Within LDA, a neutral copper vacancy defect (16-fold site) in Cu5 Sn1 [F-43m, #216] (24-atom supercell) is found to have an average DOS within approximately ±0.4 eV of the Fermi level of 0.399 states/eV per atom. Within MACE-MPA-0 (machine-learned potential), the Ba1 Pt2 Zn2(100) surface [I4/mmm, #139] (slab thickness = 8.6 Å) is found to have an E_surf of 0.8 J m-2. Nb1 Ni2 Ti1 Zn2 [P-3m1, #164] was studied in r2SCAN, where its E_form equals -0.3 eV/atom. Within LDA, the Cr1 W1(110) surface [Pm-3m, #221] (slab thickness = 10.6 Å) is found to have a theoretical bandgap of 0.0 eV. Within PBEsol, Rh3 Ru1 [Pm-3m, #221] is found to have an average DOS within approximately ±0.2 eV of the Fermi level of 1.162 states/eV per atom and an avg. Fermi velocity v_F of 5.105 10⁵ m/s. the Pd2 Te3(10-11) surface [R-3c, #167] (slab thickness = 5.8 Å) was studied in r2SCAN, where its work function φ equals 4.9 eV. Within PET-OMat-S (machine-learned potential), Ir1 Mn1 Ru4 [Pm, #6] is found to have a bulk elastic modulus of 217 GPa. the Ca1 Rh1 Sb2(11-20) surface [R3m, #160] (slab thickness = 8.5 Å) was studied in r2SCAN, where its ionization potential (IP) equals 3.9 eV.